DFT results

Formula & Space group & Functional & Result \\
\hline
PbGe5SiC & Pmm2, No. 25 & GFN1-xTB (tight binding) & volume per atom 22.5 Å³ per atom \\
CaPbN2 & I-42d & DFT (r2SCAN) & E_form -0.09 eV per atom \\